DFT results

At the DFT (PBE) level, rhombohedral CdInAlO4 in R3m shows a bulk modulus B of 151 GPa.
At the MACE-MPA-0+D3(BJ) (machine-learned potential) level, monoclinic Lu4S5O in C2 shows a bulk modulus B of 88 GPa.